Relaxed structures from a DFT study of SiH2Cl2 adsorbed on Si-terminated CoSi2(111) precovered with 3.4 acac per nm²

They can include metastable forms and reference structures, such as a clean host or a free molecule. Learned potentials proposed many of the starting structures, and made any amorphous part.

A slab (C25Cl2Co48H37O10Si97), relaxed in rev-vdW-DF2 with the first 72 atoms held:
219
Lattice="13.1029 0 0 -6.5515 11.3475 0 0 0 32.5" pbc="T T F"
Si 4.368 0 6
Si 10.919 0 6
Si 1.092 1.891 6
Si 7.643 1.891 6
Si -2.184 3.783 6
Si 4.368 3.783 6
Si 1.092 5.674 6
Si 7.643 5.674 6
Si -2.184 7.565 6
Si 4.368 7.565 6
Si -5.46 9.456 6
Si 1.092 9.456 6
Co 2.184 0 6.772
Co 8.735 0 6.772
Co -1.092 1.891 6.772
Co 5.46 1.891 6.772
Co 2.184 3.783 6.772
Co 8.735 3.783 6.772
Co -1.092 5.674 6.772
Co 5.459 5.674 6.772
Co -4.368 7.565 6.772
Co 2.184 7.565 6.772
Co -1.092 9.456 6.772
Co 5.459 9.456 6.772
Si 0 0 7.544
Si 6.551 0 7.544
Si 3.276 1.891 7.544
Si 9.827 1.891 7.544
Si 0 3.783 7.544
Si 6.551 3.783 7.544
Si -3.276 5.674 7.544
Si 3.276 5.674 7.544
Si 0 7.565 7.544
Si 6.551 7.565 7.544
Si -3.276 9.456 7.544
Si 3.276 9.456 7.544
Si 2.184 0 9.088
Si 8.735 0 9.088
Si -1.092 1.891 9.088
Si 5.46 1.891 9.088
Si 2.184 3.783 9.088
Si 8.735 3.783 9.088
Si -1.092 5.674 9.088
Si 5.459 5.674 9.088
Si -4.368 7.565 9.088
Si 2.184 7.565 9.088
Si -1.092 9.456 9.088
Si 5.459 9.456 9.088
Co 0 0 9.861
Co 6.551 0 9.861
Co 3.276 1.891 9.861
Co 9.827 1.891 9.861
Co 0 3.783 9.861
Co 6.551 3.783 9.861
Co -3.276 5.674 9.861
Co 3.276 5.674 9.861
Co 0 7.565 9.861
Co 6.551 7.565 9.861
Co -3.276 9.456 9.861
Co 3.276 9.456 9.861
Si 4.368 0 10.633
Si 10.919 0 10.633
Si 1.092 1.891 10.633
Si 7.643 1.891 10.633
Si -2.184 3.783 10.633
Si 4.368 3.783 10.633
Si 1.092 5.674 10.633
Si 7.643 5.674 10.633
Si -2.184 7.565 10.633
Si 4.368 7.565 10.633
Si -5.46 9.456 10.633
Si 1.092 9.456 10.633
Si 3.277 1.877 12.119
Si 3.278 5.658 12.134
Si 6.55 7.575 12.131
Si 3.273 9.419 12.149
Si 6.556 11.301 12.14
Si 6.594 0.003 12.162
Si 9.826 1.893 12.151
Si 6.609 3.749 12.159
Si -0.05 3.757 12.153
Si -3.243 5.643 12.167
Si 0.005 7.545 12.162
Si -3.248 9.438 12.152
Co 4.399 0.004 12.886
Co 7.668 5.679 12.896
Co 1.092 1.835 12.978
Co 4.407 3.733 12.953
Co 1.089 5.614 13.008
Co 4.379 7.519 13.026
Co -2.142 7.56 13.033
Co -5.431 9.414 13.027
Co 1.085 9.425 13.029
Co 4.377 11.294 13.001
Co 7.71 1.914 13.142
Co 10.861 3.752 13.168
Si 12.008 1.858 13.53
Si 2.2 3.735 13.454
Si 5.51 5.648 13.485
Si -4.347 7.536 13.535
Si -4.325 11.324 13.515
Si 5.485 1.862 13.55
Si -1.115 5.654 13.625
Si 2.187 7.542 13.565
Si 5.472 9.431 13.569
Si 2.192 11.322 13.557
Si -1.123 9.532 13.678
Si 8.666 3.911 13.811
Si 4.011 4.359 15.144
Si 4.113 0.447 15.209
Si 0.744 2.474 15.211
Si 7.432 6.126 15.209
Si 0.747 6.238 15.234
Si 10.55 0.594 15.271
Si 4.041 8.148 15.303
Si -2.504 8.159 15.291
Si 0.768 10.03 15.296
Si -5.808 10.062 15.296
Si 7.32 2.526 15.412
Si 10.501 4.364 15.487
Co 1.873 0.608 15.633
Co 1.836 4.382 15.55
Co 5.155 6.239 15.617
Co 8.343 0.61 15.688
Co 5.076 2.498 15.679
Co 11.646 2.495 15.654
Co 1.85 8.138 15.741
Co -4.696 8.191 15.658
Co 5.1 10.08 15.71
Co -1.448 6.254 15.82
Co -1.351 9.96 16.036
Co 8.4 4.35 16.359
Si 2.904 2.495 16.53
Si -0.308 4.332 16.548
Si 6.114 4.371 16.485
Si 2.976 6.155 16.5
Si -0.284 8.052 16.514
Si 6.251 8.053 16.503
Si -0.315 0.681 16.554
Si 2.916 10.134 16.616
Si 6.125 0.666 16.659
Si 9.5 2.35 16.745
Si -3.652 6.41 16.708
Si -3.622 10.131 16.66
H 2.448 8.083 17.867
H 5.652 10.015 17.911
C -1.022 9.537 18.028
O 0.275 3.913 18.143
O 2.75 2.499 18.239
O 5.688 0.666 18.306
O 0.002 0.848 18.325
O 3.22 5.874 18.266
O 6.315 7.763 18.272
O -3.381 10.333 18.345
O 9.742 1.984 18.393
C 8.715 4.875 18.399
O 9.163 6.294 18.356
O 2.986 10.322 18.41
H -0.431 8.696 18.481
H 6.65 5.505 18.759
C 6.238 9.977 18.843
C 2.909 8.075 18.869
C -2.184 9.882 18.934
C -0.893 10.761 18.933
H 7.017 3.806 19.22
C 9.747 4.211 19.246
C 7.406 4.835 19.195
C 3.355 6.81 19.192
C 6.579 8.681 19.182
C -6.395 11.231 19.202
C 10.149 2.931 19.286
C 0.658 4.389 19.285
H 0.476 6.498 19.31
C 3.099 9.377 19.318
C 2.683 2.902 19.47
H -1.064 5.65 19.527
H -1.059 2.142 19.843
C 0 5.626 19.8
H -3.013 8.108 19.785
H 0.965 11.247 19.834
H 4.745 2.761 19.967
C 1.708 3.769 19.98
H 10.124 4.868 20.039
H 8.092 7.551 20.129
C -2.467 9.001 20.128
C 0.02 10.772 20.137
H 3.838 1.288 20.245
H 7.589 5.168 20.24
H 4.91 5.769 20.22
C 3.779 2.382 20.345
C 11.092 2.405 20.321
H -4.605 11.27 20.314
C 0.898 0.238 20.446
C 7.236 8.178 20.418
C 4.018 6.369 20.452
H 0.24 9.766 20.52
H 0.882 1.322 20.603
H -1.544 8.665 20.617
C 3.399 9.838 20.706
H 10.693 1.487 20.784
H 7.743 2.224 20.811
H 4.49 9.938 20.84
H 0.128 5.736 20.886
H -3.078 9.526 20.881
H 2.958 10.829 20.873
H 6.137 0.018 20.959
H 1.846 4.073 21.019
H 3.332 5.72 21.02
H 6.538 7.529 20.972
H 11.277 3.151 21.106
H 4.29 7.221 21.085
H 7.561 8.989 21.076
H -6.069 11.076 21.326
H 3.653 2.666 21.396
H 3.012 9.137 21.457
Si 7.968 2.714 22.186
H 9.074 3.682 22.352
Cl 6.243 3.625 22.871
Cl 8.374 1.073 23.379

A slab (C25Cl2Co48H37O10Si97), relaxed in rev-vdW-DF2 with the first 72 atoms held:
219
Lattice="13.1029 0 0 -6.5515 11.3475 0 0 0 32.5" pbc="T T F"
Si 4.368 0 6
Si 10.919 0 6
Si 1.092 1.891 6
Si 7.643 1.891 6
Si -2.184 3.783 6
Si 4.368 3.783 6
Si 1.092 5.674 6
Si 7.643 5.674 6
Si -2.184 7.565 6
Si 4.368 7.565 6
Si -5.46 9.456 6
Si 1.092 9.456 6
Co 2.184 0 6.772
Co 8.735 0 6.772
Co -1.092 1.891 6.772
Co 5.46 1.891 6.772
Co 2.184 3.783 6.772
Co 8.735 3.783 6.772
Co -1.092 5.674 6.772
Co 5.459 5.674 6.772
Co -4.368 7.565 6.772
Co 2.184 7.565 6.772
Co -1.092 9.456 6.772
Co 5.459 9.456 6.772
Si 0 0 7.544
Si 6.551 0 7.544
Si 3.276 1.891 7.544
Si 9.827 1.891 7.544
Si 0 3.783 7.544
Si 6.551 3.783 7.544
Si -3.276 5.674 7.544
Si 3.276 5.674 7.544
Si 0 7.565 7.544
Si 6.551 7.565 7.544
Si -3.276 9.456 7.544
Si 3.276 9.456 7.544
Si 2.184 0 9.088
Si 8.735 0 9.088
Si -1.092 1.891 9.088
Si 5.46 1.891 9.088
Si 2.184 3.783 9.088
Si 8.735 3.783 9.088
Si -1.092 5.674 9.088
Si 5.459 5.674 9.088
Si -4.368 7.565 9.088
Si 2.184 7.565 9.088
Si -1.092 9.456 9.088
Si 5.459 9.456 9.088
Co 0 0 9.861
Co 6.551 0 9.861
Co 3.276 1.891 9.861
Co 9.827 1.891 9.861
Co 0 3.783 9.861
Co 6.551 3.783 9.861
Co -3.276 5.674 9.861
Co 3.276 5.674 9.861
Co 0 7.565 9.861
Co 6.551 7.565 9.861
Co -3.276 9.456 9.861
Co 3.276 9.456 9.861
Si 4.368 0 10.633
Si 10.919 0 10.633
Si 1.092 1.891 10.633
Si 7.643 1.891 10.633
Si -2.184 3.783 10.633
Si 4.368 3.783 10.633
Si 1.092 5.674 10.633
Si 7.643 5.674 10.633
Si -2.184 7.565 10.633
Si 4.368 7.565 10.633
Si -5.46 9.456 10.633
Si 1.092 9.456 10.633
Si 3.295 1.849 12.148
Si 6.537 0.032 12.172
Si 9.82 1.925 12.162
Si 6.613 3.718 12.171
Si -0.041 3.798 12.166
Si -3.214 5.643 12.183
Si 3.266 5.696 12.158
Si 0.012 7.516 12.174
Si 6.536 7.581 12.173
Si 3.26 9.375 12.168
Si -3.286 9.489 12.175
Si 6.586 11.27 12.164
Co 4.405 3.751 12.844
Co 1.099 1.845 12.866
Co 7.679 5.641 12.889
Co 4.376 11.29 12.864
Co 4.378 0.013 12.993
Co -2.143 7.608 12.957
Co 1.021 9.421 12.975
Co 7.69 1.886 13.131
Co 1.096 5.63 13.07
Co 4.364 7.535 13.134
Co 7.648 9.425 13.106
Co 10.913 3.766 13.183
Si 2.223 3.716 13.444
Si 12.039 1.82 13.466
Si 5.507 5.615 13.489
Si -4.333 7.51 13.517
Si 2.213 11.274 13.455
Si 2.18 0.038 13.728
Si 5.439 1.924 13.721
Si -1.13 5.727 13.741
Si 2.146 7.59 13.709
Si 5.429 9.49 13.723
Si 8.706 3.861 13.844
Si -1.144 9.527 13.781
Si 4.204 3.98 15.116
Si 10.805 0.284 15.179
Si 0.991 2.123 15.189
Si 7.527 5.857 15.215
Si 4.245 0.234 15.322
Si -2.334 7.889 15.282
Si 0.89 9.762 15.297
Si 7.458 2.292 15.394
Si 0.882 5.998 15.35
Si 4.163 7.92 15.444
Si -5.654 9.816 15.411
Si 10.642 4.132 15.514
Co 8.586 0.379 15.599
Co -1.258 2.25 15.624
Co 1.999 4.104 15.608
Co 5.254 5.956 15.677
Co 8.524 7.856 15.695
Co 2.074 0.298 16.017
Co 5.254 2.17 16.015
Co -1.31 6.002 16.03
Co 1.976 7.897 15.985
Co 5.29 9.809 16.009
Co 8.501 4.078 16.36
Co -1.272 9.804 16.376
Si -0.158 4.04 16.542
Si 6.227 4.128 16.57
Si 3.122 5.852 16.552
Si -0.192 7.809 16.642
Si 6.386 7.753 16.557
Si 3.039 9.953 16.637
Si 6.583 0.366 16.66
Si -0.198 0.49 16.651
Si 9.71 2.102 16.656
Si 3.014 2.343 16.739
Si -3.539 9.64 16.722
Si 9.563 6.107 16.762
H 2.396 7.852 17.881
H 5.583 9.806 18.015
O 0.243 3.672 18.184
C -1.069 10.669 18.227
O 10.011 1.705 18.282
O 3.304 5.666 18.33
O 6.402 7.545 18.334
O 0.209 11.294 18.313
O -0.027 0.661 18.437
C 8.675 4.545 18.426
O 9.239 5.934 18.407
O -3.451 9.002 18.449
O 2.989 10.133 18.416
O 2.773 2.58 18.462
C -1.075 9.221 18.473
H 3.438 0.009 18.692
H 4.721 1.223 18.732
H 6.652 5.358 18.707
C 2.868 7.875 18.888
C 6.217 9.77 18.924
C 4.488 0.179 18.959
H -0.266 6.187 19.025
C -2.305 8.71 19.001
H -0.165 8.863 18.977
H 6.871 3.649 19.221
C 7.343 4.643 19.177
C 3.387 6.642 19.22
C 6.621 8.48 19.236
C 10.15 2.586 19.302
C 9.587 3.807 19.349
C 0.477 4.244 19.329
C 3.027 9.188 19.327
C 6.685 11.028 19.294
C 2.653 3.069 19.659
H -1.461 5.07 19.659
C -0.402 5.356 19.751
H 4.629 0.008 20.042
H -1.014 2.113 20.053
H 4.743 3.051 20.123
C 1.561 3.823 20.101
H -2.83 6.967 20.111
H 7.034 1.683 20.205
H 7.515 4.984 20.219
H 8.116 7.328 20.18
H 9.764 4.363 20.282
H 4.981 5.677 20.272
C -2.343 7.943 20.275
C 11.044 2.081 20.394
H -4.588 10.977 20.395
C 0.935 0.018 20.511
C 4.102 6.301 20.485
C 7.303 8.004 20.473
H 10.814 1.032 20.632
H 0.996 1.108 20.621
C 3.784 2.819 20.613
H -1.335 7.808 20.683
C 3.194 9.661 20.732
H -0.171 5.703 20.766
H 3.817 1.76 20.908
H 4.226 10.015 20.896
H 2.526 10.518 20.898
H 4.405 7.204 21.026
H -2.945 8.499 21.013
H 1.625 4.223 21.113
H 3.432 5.722 21.14
H 6.601 7.421 21.09
H 7.686 8.831 21.078
H 10.945 2.69 21.304
H -6.046 10.926 21.422
H 3.686 3.422 21.523
H 2.956 8.876 21.459
Si 7.364 1.53 21.635
H 8.792 1.3 21.943
Cl -0.223 11.229 22.357
Cl 6.762 3.193 22.704

A slab (C25Cl2Co48H37O10Si97), relaxed in rev-vdW-DF2 with the first 72 atoms held:
219
Lattice="13.1029 0 0 -6.5515 11.3475 0 0 0 32.5" pbc="T T F"
Si 4.368 0 6
Si 10.919 0 6
Si 1.092 1.891 6
Si 7.643 1.891 6
Si -2.184 3.783 6
Si 4.368 3.783 6
Si 1.092 5.674 6
Si 7.643 5.674 6
Si -2.184 7.565 6
Si 4.368 7.565 6
Si -5.46 9.456 6
Si 1.092 9.456 6
Co 2.184 0 6.772
Co 8.735 0 6.772
Co -1.092 1.891 6.772
Co 5.46 1.891 6.772
Co 2.184 3.783 6.772
Co 8.735 3.783 6.772
Co -1.092 5.674 6.772
Co 5.459 5.674 6.772
Co -4.368 7.565 6.772
Co 2.184 7.565 6.772
Co -1.092 9.456 6.772
Co 5.459 9.456 6.772
Si 0 0 7.544
Si 6.551 0 7.544
Si 3.276 1.891 7.544
Si 9.827 1.891 7.544
Si 0 3.783 7.544
Si 6.551 3.783 7.544
Si -3.276 5.674 7.544
Si 3.276 5.674 7.544
Si 0 7.565 7.544
Si 6.551 7.565 7.544
Si -3.276 9.456 7.544
Si 3.276 9.456 7.544
Si 2.184 0 9.088
Si 8.735 0 9.088
Si -1.092 1.891 9.088
Si 5.46 1.891 9.088
Si 2.184 3.783 9.088
Si 8.735 3.783 9.088
Si -1.092 5.674 9.088
Si 5.459 5.674 9.088
Si -4.368 7.565 9.088
Si 2.184 7.565 9.088
Si -1.092 9.456 9.088
Si 5.459 9.456 9.088
Co 0 0 9.861
Co 6.551 0 9.861
Co 3.276 1.891 9.861
Co 9.827 1.891 9.861
Co 0 3.783 9.861
Co 6.551 3.783 9.861
Co -3.276 5.674 9.861
Co 3.276 5.674 9.861
Co 0 7.565 9.861
Co 6.551 7.565 9.861
Co -3.276 9.456 9.861
Co 3.276 9.456 9.861
Si 4.368 0 10.633
Si 10.919 0 10.633
Si 1.092 1.891 10.633
Si 7.643 1.891 10.633
Si -2.184 3.783 10.633
Si 4.368 3.783 10.633
Si 1.092 5.674 10.633
Si 7.643 5.674 10.633
Si -2.184 7.565 10.633
Si 4.368 7.565 10.633
Si -5.46 9.456 10.633
Si 1.092 9.456 10.633
Si 3.294 1.851 12.148
Si 6.536 0.033 12.172
Si 9.818 1.927 12.161
Si 6.612 3.719 12.171
Si -0.042 3.799 12.166
Si -3.216 5.644 12.182
Si 3.264 5.697 12.158
Si 0.01 7.517 12.174
Si 6.535 7.582 12.172
Si 3.258 9.376 12.168
Si -3.287 9.491 12.175
Si 6.585 11.272 12.164
Co 4.403 3.753 12.845
Co 1.097 1.847 12.866
Co 7.678 5.643 12.888
Co 4.374 11.291 12.863
Co 4.377 0.015 12.993
Co -2.145 7.611 12.957
Co 1.019 9.422 12.976
Co 7.688 1.888 13.132
Co 1.094 5.632 13.07
Co 4.363 7.537 13.133
Co 7.647 9.426 13.106
Co 10.91 3.768 13.183
Si 2.221 3.718 13.445
Si 12.037 1.822 13.463
Si 5.505 5.617 13.489
Si -4.335 7.511 13.517
Si 2.211 11.276 13.455
Si 2.179 0.04 13.727
Si 5.436 1.927 13.722
Si -1.132 5.729 13.74
Si 2.145 7.59 13.707
Si 5.428 9.491 13.721
Si 8.703 3.864 13.844
Si -1.146 9.53 13.781
Si 4.199 3.987 15.117
Si 10.8 0.291 15.178
Si 0.986 2.131 15.189
Si 7.522 5.863 15.215
Si 4.241 0.239 15.321
Si 0.877 6.005 15.35
Si -2.34 7.896 15.283
Si 0.885 9.77 15.299
Si 7.451 2.298 15.395
Si 4.159 7.926 15.444
Si -5.659 9.822 15.41
Si 10.638 4.139 15.514
Co 8.581 0.387 15.597
Co -1.263 2.257 15.619
Co 1.994 4.112 15.608
Co 5.25 5.963 15.676
Co 8.519 7.863 15.694
Co 2.069 0.305 16.014
Co 5.248 2.177 16.016
Co -1.315 6.01 16.029
Co 1.971 7.904 15.981
Co 5.285 9.816 16.004
Co 8.495 4.084 16.359
Co -1.278 9.81 16.378
Si -0.164 4.046 16.541
Si -0.203 0.498 16.648
Si 6.221 4.135 16.569
Si 3.117 5.86 16.552
Si -0.196 7.816 16.64
Si 6.38 7.761 16.558
Si 3.035 9.959 16.634
Si 6.578 0.373 16.661
Si 9.705 2.11 16.654
Si 3.006 2.35 16.74
Si -3.545 9.648 16.722
Si 9.558 6.113 16.762
H 2.383 7.861 17.882
H 5.582 9.818 18.012
O 0.214 3.681 18.186
C -1.076 10.678 18.229
O 10.012 1.714 18.279
O 3.303 5.678 18.331
O 6.395 7.558 18.335
O 0.203 11.301 18.315
O -0.033 0.674 18.434
C 8.666 4.551 18.426
O 9.234 5.939 18.408
O -3.461 9.015 18.449
O 2.984 10.143 18.411
O 2.744 2.585 18.46
C -1.085 9.231 18.477
H 3.432 0.022 18.687
H 4.715 1.235 18.727
H 6.645 5.372 18.703
C 2.857 7.886 18.888
C 6.213 9.783 18.924
C 4.481 0.192 18.957
H -0.324 6.186 19.007
C -2.316 8.723 19.003
H -0.175 8.87 18.98
H 6.857 3.663 19.219
C 7.333 4.655 19.174
C 3.381 6.656 19.22
C 6.615 8.493 19.237
C 10.139 2.591 19.303
C 0.455 4.259 19.328
C 3.019 9.199 19.325
C 6.679 11.042 19.293
C 9.572 3.81 19.351
C 2.633 3.086 19.654
H -1.485 5.065 19.691
C -0.428 5.367 19.751
H 4.619 0.024 20.041
H -1.03 2.122 20.066
H 4.725 3.075 20.111
C 1.544 3.844 20.096
H -2.848 6.982 20.115
H 7 1.695 20.21
H 7.505 4.997 20.216
H 8.097 7.328 20.186
H 9.74 4.362 20.289
H 4.98 5.7 20.275
C -2.358 7.957 20.278
C 11.027 2.086 20.4
H -4.596 11.003 20.396
C 0.925 0.036 20.511
C 4.098 6.321 20.485
C 7.295 8.019 20.475
H 10.798 1.035 20.632
H 0.979 1.127 20.622
C 3.768 2.84 20.603
H -1.352 7.82 20.688
C 3.189 9.677 20.727
H -0.178 5.735 20.754
H 3.805 1.781 20.899
H 4.221 10.031 20.888
H 2.522 10.536 20.892
H 4.397 7.227 21.023
H -2.96 8.517 21.014
H 1.614 4.252 21.104
H 3.43 5.741 21.143
H 6.587 7.454 21.103
H 7.693 8.847 21.07
H 10.92 2.691 21.311
H -6.055 10.941 21.422
H 3.671 3.443 21.514
H 2.951 8.894 21.458
Si 7.336 1.537 21.637
H 8.765 1.311 21.941
Cl -0.244 11.231 22.359
Cl 6.732 3.196 22.714

A slab (C25Cl2Co48H37O10Si97), relaxed in rev-vdW-DF2 with the first 72 atoms held:
219
Lattice="13.1029 0 0 -6.5515 11.3475 0 0 0 32.5" pbc="T T F"
Si 4.368 0 6
Si 10.919 0 6
Si 1.092 1.891 6
Si 7.643 1.891 6
Si -2.184 3.783 6
Si 4.368 3.783 6
Si 1.092 5.674 6
Si 7.643 5.674 6
Si -2.184 7.565 6
Si 4.368 7.565 6
Si -5.46 9.456 6
Si 1.092 9.456 6
Co 2.184 0 6.772
Co 8.735 0 6.772
Co -1.092 1.891 6.772
Co 5.46 1.891 6.772
Co 2.184 3.783 6.772
Co 8.735 3.783 6.772
Co -1.092 5.674 6.772
Co 5.459 5.674 6.772
Co -4.368 7.565 6.772
Co 2.184 7.565 6.772
Co -1.092 9.456 6.772
Co 5.459 9.456 6.772
Si 0 0 7.544
Si 6.551 0 7.544
Si 3.276 1.891 7.544
Si 9.827 1.891 7.544
Si 0 3.783 7.544
Si 6.551 3.783 7.544
Si -3.276 5.674 7.544
Si 3.276 5.674 7.544
Si 0 7.565 7.544
Si 6.551 7.565 7.544
Si -3.276 9.456 7.544
Si 3.276 9.456 7.544
Si 2.184 0 9.088
Si 8.735 0 9.088
Si -1.092 1.891 9.088
Si 5.46 1.891 9.088
Si 2.184 3.783 9.088
Si 8.735 3.783 9.088
Si -1.092 5.674 9.088
Si 5.459 5.674 9.088
Si -4.368 7.565 9.088
Si 2.184 7.565 9.088
Si -1.092 9.456 9.088
Si 5.459 9.456 9.088
Co 0 0 9.861
Co 6.551 0 9.861
Co 3.276 1.891 9.861
Co 9.827 1.891 9.861
Co 0 3.783 9.861
Co 6.551 3.783 9.861
Co -3.276 5.674 9.861
Co 3.276 5.674 9.861
Co 0 7.565 9.861
Co 6.551 7.565 9.861
Co -3.276 9.456 9.861
Co 3.276 9.456 9.861
Si 4.368 0 10.633
Si 10.919 0 10.633
Si 1.092 1.891 10.633
Si 7.643 1.891 10.633
Si -2.184 3.783 10.633
Si 4.368 3.783 10.633
Si 1.092 5.674 10.633
Si 7.643 5.674 10.633
Si -2.184 7.565 10.633
Si 4.368 7.565 10.633
Si -5.46 9.456 10.633
Si 1.092 9.456 10.633
Si 3.277 1.879 12.121
Si 9.856 1.874 12.146
Si 6.564 3.762 12.133
Si 3.271 5.663 12.149
Si 6.53 7.538 12.143
Si -3.265 9.427 12.129
Si 0.026 11.342 12.129
Si 6.544 11.321 12.132
Si 0.014 3.774 12.15
Si -3.256 5.645 12.154
Si 0.035 7.537 12.161
Si 3.289 9.428 12.152
Co 1.111 9.444 12.943
Co 1.101 1.853 13.009
Co 7.684 1.866 13.012
Co 4.383 3.742 13.003
Co 7.648 5.639 12.999
Co -2.149 7.536 12.968
Co 7.645 9.402 12.992
Co -2.152 11.303 12.952
Co 4.39 11.315 13.043
Co -2.156 3.764 13.056
Co 1.116 5.66 13.073
Co 4.35 7.531 13.065
Si -4.351 11.31 13.443
Si 5.48 1.862 13.475
Si 2.194 3.759 13.538
Si -4.345 7.546 13.505
Si -1.065 9.455 13.544
Si -1.084 1.88 13.569
Si 8.747 3.775 13.556
Si -1.077 5.676 13.603
Si 5.451 5.656 13.552
Si 5.454 9.431 13.567
Si 2.193 11.33 13.557
Si 2.161 7.603 13.669
Si 3.989 0.606 15.187
Si 7.241 2.534 15.239
Si 7.257 6.349 15.219
Si -2.515 8.209 15.202
Si 0.778 10.032 15.238
Si 7.25 10.1 15.24
Si 10.542 0.661 15.287
Si 0.697 2.546 15.266
Si 3.999 4.432 15.268
Si 10.525 4.438 15.291
Si 0.736 6.295 15.327
Si 3.99 8.204 15.342
Co 1.783 0.665 15.489
Co 5.038 2.522 15.543
Co -4.714 8.249 15.62
Co 8.341 0.665 15.695
Co -1.482 2.578 15.72
Co 1.828 4.404 15.668
Co 8.312 4.465 15.692
Co 5.082 6.324 15.713
Co -1.431 10.117 15.725
Co 5.063 10.126 15.7
Co -1.472 6.329 15.785
Co 1.83 8.164 15.929
Si -0.306 0.637 16.545
Si 2.904 2.475 16.517
Si 6.138 4.401 16.527
Si 9.426 6.349 16.468
Si -3.654 10.145 16.478
Si 6.16 0.696 16.59
Si 9.378 2.584 16.578
Si -0.342 4.44 16.617
Si -0.366 8.219 16.58
Si 6.245 8.196 16.557
Si 2.9 6.235 16.707
Si 2.838 10.153 16.662
H 10.743 0.976 17.875
H 4.273 8.575 17.93
O -3.891 10.534 18.14
O 2.958 1.945 18.151
O 5.945 3.809 18.152
O 0.007 0.592 18.326
O 6.079 0.975 18.297
O 0.162 4.636 18.318
O 6.608 8.144 18.312
O 9.197 2.792 18.372
O 2.991 5.973 18.446
O 2.637 10.262 18.476
H -1.925 6.454 18.633
C 11.014 1.438 18.823
C 4.555 9.034 18.879
C 12.317 1.163 19.21
H 7.914 5.379 19.189
C -0.046 5.624 19.175
C 5.866 8.75 19.228
C 10.083 2.376 19.253
C 6.528 3.782 19.324
H -1.888 9.052 19.251
C 3.56 9.891 19.344
C -3.322 10.607 19.315
C 3.133 1.765 19.425
C 6.431 1.271 19.52
C -1.459 5.952 19.506
C 2.399 6.225 19.593
H -2.041 5.034 19.661
H 6.303 5.87 19.711
H -3.515 8.511 19.691
C 7.059 5.078 19.831
C 1.018 6.248 19.837
C -2.784 9.322 19.848
H 3.996 3.638 19.935
H 0.698 10.687 19.877
C 3.308 0.483 19.983
C 6.636 2.57 20.011
H 2.238 3.58 20.098
C 3.16 2.998 20.263
H 7.255 9.978 20.278
C 6.64 0.085 20.409
H -1.54 6.61 20.382
H 4.155 7.159 20.412
C -0.14 1.549 20.5
H 0.114 2.625 20.48
C 6.613 9.099 20.47
H 0.8 0.993 20.616
C 9.988 2.971 20.624
H 9.397 3.892 20.602
H -0.881 10.96 20.627
H 9.476 0.029 20.744
C 3.344 6.487 20.73
H 7.286 8.267 20.731
C 3.372 10.376 20.744
H 0.731 6.778 20.75
H 7.386 5.022 20.879
H -2.502 9.38 20.909
H 3.597 0.455 21.036
H 6.992 2.631 21.041
H 10.98 3.184 21.041
H 3.813 5.543 21.054
H 9.493 2.264 21.313
H 3.274 2.773 21.333
H 5.961 9.309 21.325
H 2.685 9.695 21.28
H 4.317 10.4 21.299
H 7.116 0.358 21.361
H 12.305 1.365 21.36
H 2.821 6.914 21.597
H 1.487 1.48 23.165
Cl -4.285 10.051 23.392
Cl 5.745 11.274 24.008
Si 1.212 0.334 24.062
H 1.589 0.592 25.471
